{"formula": "a free-standing (101) film of 3 cation layers cut from tetragonal (P42/nmc) Hf0.5Zr0.5O2", "case": "indexed on a 3.6 × 3.6 × 5.2 Å cell, Hf and Zr in alternate planes, with 4 × (O replaced by 2 F) on each face per 45 Å² cell", "xc": "r²SCAN+rVV10", "remark": "not checked against measurements; the film left that phase as it relaxed, and what it became depends on the search; the phase may yet survive in DFT", "change from the bulk in the spacing between cation layers 1 and 2 (counted from the face with the higher vacuum level) [%]": 5.1, "change from the bulk in the spacing between cation layers 2 and 3 (counted from the face with the higher vacuum level) [%]": 6.4}
{"formula": "Nb-doped ZnO (P63mc, 2.08% of Zn sites substituted, 8.8×10²⁰ cm⁻³)", "case": "periodic array of neutral dopants, at the undoped r2SCAN lattice, site symmetry m, no spin-orbit coupling", "xc": "TASK on r²SCAN geometries", "remark": "not checked against measurements; another form is close in energy, and other methods may prefer it; dopant states pin the Fermi level, so the carrier count is an estimate", "dopant scattering potential for electrons (rms matrix element times cell volume, between states 0.60 Å⁻¹ apart and 1.05 eV from the band edge) [eV Å³]": 39}
{"formula": "bcc Mo(110) / Si-terminated fluorite CoSi2(111) junction", "case": "lower crystal first, 12:7 ratio of surface cells, max. strain 1.7%, 24° between close-packed directions of adjacent crystals", "xc": "PBEsol + Landauer transport", "remark": "the same calculation in r2SCAN missed its lab check on sharp joins of pure metals; an idealized interface", "specific resistance [fΩ m²]": 1.71, "mean electron reflection probability (incident from the lower Mo) [%]": 69.1, "mean electron reflection probability (incident from the upper CoSi2) [%]": 55.8, "Landauer conductance per area [×10¹⁵ S/m²]": 0.3648}
{"formula": "cassiterite (tin dioxide)", "case": "interstitial N, best-case growth conditions for incorporation, μ_N = -1.03 eV with the elemental standard state as zero", "xc": "r²SCAN with HSE06 band edges", "remark": "a lower state may be missing; not checked against measurements", "formation energy with Fermi level at valence band top (charge +2) [eV]": 3.08, "formation energy with Fermi level at valence band top (charge +1) [eV]": 4.60, "formation energy with Fermi level at valence band top (charge 0) [eV]": 6.31, "formation energy with Fermi level at valence band top (charge -1) [eV]": 9.26, "formation energy with Fermi level in mid gap [eV]": 5.93}
{"formula": "3C-SiC:Te (F-43m, 0.926% of C sites, [Te] = 4.5×10²⁰ cm⁻³)", "case": "neutral dopants in a periodic supercell, undoped r2SCAN lattice parameters, without SOC", "xc": "r²SCAN", "remark": "not checked against measurements", "Fermi level above the conduction band edge (undoped host with as many electrons in rigid bands) [eV]": 0.468, "density of states at the Fermi level (undoped host with as many electrons in rigid bands) [per eV per cm³]": 3.1e+21}
{"formula": "free pair of neutral nitrogen and scandium atoms", "case": "most stable electronic state found, plus sign indicates excess positive charge on the Sc side", "xc": "scalar-relativistic r²SCAN", "dipole moment (0.35 Å apart) [D]": 1.50, "dipole moment (0.4 Å apart) [D]": 0.22, "dipole moment (0.45 Å apart) [D]": -0.76, "dipole moment (0.6 Å apart) [D]": -2.02, "dipole moment (0.7 Å apart) [D]": -1.09, "dipole moment (0.8 Å apart) [D]": -1.11}
{"formula": "gas-phase reaction Ge2H6 + H2O → GeH3(OH) + GeH4", "xc": "ωB97M-V//PBE0-D3(BJ)", "remark": "not checked against measurements", "reaction enthalpy at 298 K [kJ/mol]": 11.4, "Gibbs energy of reaction at 298 K and 1 bar [kJ/mol]": 11, "Gibbs energy of reaction at 500 K and 1 bar [kJ/mol]": 11, "Gibbs energy of reaction at 700 K and 1 bar [kJ/mol]": 11}
{"formula": "gaseous RuO(OH)2", "case": "name: dihydroxooxoruthenium", "xc": "binary-encounter-Bethe (BEB) theory on Hartree-Fock orbitals with an ωB97M-V threshold", "remark": "not checked against measurements; Hartree-Fock's electronic state may differ from DFT's; a ground state's spin is unsure", "peak total electron-impact ionization cross section [Å²]": 9.03, "electron energy at the peak of the ionization cross section [eV]": 97}
{"formula": "vacuum-separated ZrO2 (112) slab containing 8 cation planes and constructed from the tetragonal structure (space group P42/nmc)", "case": "indexing cell: 3.6 × 3.6 × 5.2 Å, surface substitution: 3 O by 2 N, substitutions per face: 1 per 37 Å² cell", "xc": "r²SCAN+rVV10", "remark": "not checked against measurements; it may have no barrier to the lower form; only metastable", "surface energy (mean of both faces, relative to the crystal and free NH3 and H2O at 0 K) [J/m2]": 3.84, "energy relative to the bulk monoclinic (P21/c) phase and free NH3 and H2O at 0 K [meV per cation]": 1168.8, "energy change from the bare film (per 3 O replaced by 2 N, taking up NH3 and giving off H2O, negative if favorable) [eV]": 4.382, "energy above the lowest structure found for this film [meV per cation]": 13, "magnitude of the difference between its faces' vacuum levels [eV]": 0.19, "change in ionisation energy from the bare film (from the bulk band edge, mean of both faces) [eV]": -0.23}
{"formula": "an isolated pair of neutral Mg and Cs atoms", "case": "lowest electronic state found, spin-unrestricted", "xc": "scalar-relativistic r²SCAN", "net number of unpaired spins (0.2 Å apart)": 1, "net number of unpaired spins (0.25 Å apart)": 1, "net number of unpaired spins (0.3 Å apart)": 1, "net number of unpaired spins (0.35 Å apart)": 1, "net number of unpaired spins (0.4 Å apart)": 1, "net number of unpaired spins (0.45 Å apart)": 3}
{"formula": "amorphous InZnO_x (In/Zn = 1/3)", "case": "O atom (bonded to 1 In and 3 Zn; 3.79 Å from the defect) at interstitial H (charge -1; as H on metal; nearest metals Zn at 1.6 Å, Zn at 1.8 Å, Zn at 1.8 Å, Zn at 2.5 Å and Zn at 3.3 Å)", "xc": "r²SCAN", "remark": "such values missed their lab check; a learned potential made the glass; usually not the lowest form at this charge", "quadrupole coupling C_Q of ¹⁷O [MHz]": -2.18, "field-gradient asymmetry η": 0.69}
{"formula": "aqueous-phase Mo–O bond scission in the MoO3 cluster model MoO2(OH)-OMoO2OH by HO2⁻ without O–O cleavage in the anion", "case": "microsolvated by 3 extra waters, 1 mol/L etchant, metal binds the entering ligand first", "xc": "LC-ωPBE-D3(BJ)/SMD//B3LYP-D4", "remark": "this method missed its lab check; includes the metal's uptake of water; the metal may hold too few waters; forms with a further bridge, which can be much lower, were left out", "Gibbs energy of the reactant complex relative to the separated reactants (25 °C) [kJ/mol]": -82.1, "Gibbs energy of the first intermediate relative to the separated reactants (with the bond whole and a new group other than water on the metal, 25 °C) [kJ/mol]": -72.2, "Gibbs energy of the second transition state relative to the separated reactants (H transfer, 25 °C) [kJ/mol]": -57.8, "Gibbs energy of the second intermediate relative to the separated reactants (with the bond whole and a new group other than water on the metal, 25 °C) [kJ/mol]": -99.6, "Gibbs energy of the product complex relative to the separated reactants (25 °C) [kJ/mol]": -73.1}
{"formula": "gas-phase dissociative ionization e⁻ + SiH2(OMe2) → SiH2⁺ + Me2O + 2 e⁻", "xc": "PBE0-D3(BJ)//ωB97X-D3(BJ)", "remark": "not checked against measurements", "thermochemical threshold energy at 0 K [eV]": 9.80}
{"formula": "an O vacancy holding two H in amorphous InGaZnO4 of low density (5.53 g/cm³)", "case": "mean over sites", "xc": "HSE06 + transition-state theory with r²SCAN prefactors", "remark": "a learned potential made the glass; not checked against measurements", "log10 of the lowest-barrier hop's rate per second (charge 0, from two H on metals to one H on metal and a hydroxyl, at 100 °C)": -7.2, "log10 of the lowest-barrier hop's rate per second (charge 0, from two H on metals to one H on metal and a hydroxyl, at 250 °C)": -1.4, "log10 of the lowest-barrier hop's rate per second (charge 0, from two H on metals to one H on metal and a hydroxyl, at 400 °C)": 1.9}
{"formula": "diamond cubic Si", "sg": "Fd-3m", "case": "interstitial Pt, charge +1, spin 1/2, about C2h symmetry, nucleus: Pt with 6 Si at 2.38 to 2.43 Å, part of the defect, 2.38 Å from the atom with the most spin", "xc": "DD-PBE0 on HSE06 geometries", "remark": "transition-metal guests' couplings missed their lab check; probably depends on the cell's size; the orbital term is left out, and may be large", "axial ¹⁹⁵Pt hyperfine coupling b (A∥ = a + 2b) [MHz]": -23.3}
{"formula": "an isolated pair of neutral B and Sb atoms", "case": "lowest electronic state found, spin-unrestricted", "xc": "scalar-relativistic CCSD(T)", "remark": "unlike r2SCAN's", "net number of unpaired spins (0.125 Å apart)": 2, "net number of unpaired spins (1.8 Å apart)": 0.00}
{"formula": "bare Mo(110)", "case": "MoO2Cl2 adsorbed on a full inhibitor layer of trimethylamine (bound by NMe3 → C3H8N* + ½ H2; 3.3 per nm²), 1.54 nm² cell", "xc": "optB88-vdW//r²SCAN+rVV10", "remark": "not checked against measurements", "molecular adsorption energy (negative if bound) [eV]": -4.35}
{"formula": "C", "sg": "Fd-3m", "case": "As on C's site next to a vacancy of C, charge 0, spin 1/2, about C2h symmetry, nucleus: C with 4 C at 1.52 to 1.55 Å, 2.44 Å from the atom with the most spin, mean of 4 alike", "xc": "r²SCAN on HSE06 geometries", "net spin on the atom (in its Voronoi cell) [electrons]": 0.015}
{"formula": "wurtzite AlN with Zn on 12.5% of the cation sites and Mo on 4.17% of the cation sites", "case": "stress-free, one quasi-random Al40Zn6Mo2N48 cell", "xc": "r²SCAN+rVV10", "remark": "this method missed its lab check; the gap is narrow, which makes responses unsure", "optical permittivity perpendicular to c": 5.00, "optical permittivity along c": 5.50}
{"formula": "Pd2Al3", "sg": "P-3m1", "case": "Pd-Al divacancy", "xc": "PBEsol + transition-state theory with r²SCAN vibrations", "remark": "the same calculation in r2SCAN missed its lab check on diffusion in compounds; a lower path may exist; an unusually large prefactor, for which the harmonic approximation is untested", "log10 of the defect's own diffusion coefficient in cm²/s at 300 °C (in the basal plane)": -11.1}
{"formula": "bare (100) face of TiN", "case": "reaction [C5H9O2]* + MoCl5 → Cl* + [C5H9O2]MoCl4* at a full inhibitor layer of pivalic acid (bound by tBuCOOH → C5H9O2* + ½ H2; 3.9 per nm²), less one molecule per cell,, 1.78 nm² surface unit cell, gas-phase pressure of 10 Pa", "xc": "transition-state theory on r²SCAN+rVV10", "remark": "not checked against measurements; each molecule is taken to wait as the bound ion; from a constrained structure, not a true saddle; the adsorbed precursor is ionized, so this holds only at about one per cell; with estimated vibrations", "log10 of the prefactor of the reaction from the adsorbed state in s⁻¹ (400 °C)": 10.8, "log10 of the rate constant of the reaction from the adsorbed state in s⁻¹ (400 °C)": -7.5}
{"formula": "one Cs atom on a substrate-free 1H-NbS2 single layer with an isolated S vacancy in the upper atomic plane of S", "xc": "rev-vdW-DF2", "remark": "the same calculation in r2SCAN+rVV10 missed its lab check; a site away from the opening is lower", "binding energy (at its deepest site, against the free atom, positive if bound) [eV]": 3.54, "energy relative to bulk Cs (at its deepest site) [eV]": -2.82, "energy relative to an adatom on the pristine sheet (at its deepest site) [eV]": 0.23}
{"formula": "Ni3Si (trinickel silicide)", "sg": "Pm-3m", "case": "randomly located nickel vacancy defects (V_Ni), defect-to-lattice-site ratio 5.8:100, corresponding to 8% of the nickel positions", "xc": "GGA-PBEsol", "shortest distance from Si to the nearest Si [Å]": 3.29, "shortest distance from Si to the nearest Ni [Å]": 2.26, "shortest distance from Ni to the nearest Ni [Å]": 2.37}
{"formula": "V replacing Se in isolated single-layer 2H-WSe2", "xc": "rev-vdW-DF2", "remark": "such values missed their lab check", "transition level above valence band (+1/0) [eV]": -0.02, "transition level below conduction band (+1/0) [eV]": 1.62, "transition level relative to the vacuum level (+1/0) [eV]": -5.33, "transition level above valence band (0/-1) [eV]": 1.49, "transition level below conduction band (0/-1) [eV]": 0.11, "transition level relative to the vacuum level (0/-1) [eV]": -3.83}